## BaCa2Pt2 (Cmc21)
r²SCAN results
elastic constant C11: 61.8 GPa
elastic constant C12: 35.8 GPa
elastic constant C13: 37.1 GPa
elastic constant C22: 72.9 GPa
elastic constant C23: 39.7 GPa
elastic constant C33: 68.8 GPa

## Tl2NbOF5 (I4mm)
HSE results
calculated Eg: 4.8 eV

## ScZrCoRh (F-43m)
r²SCAN results
real relative permittivity (n² − k²) at 633 nm: 2.6
dielectric loss factor ε″ at 633 nm wavelength: 21

## V3Mo2Ru (P4/mmm)
r²SCAN results
ρλ figure of merit along the worst transport axis: 8.89 ×10⁻¹⁶ Ω m²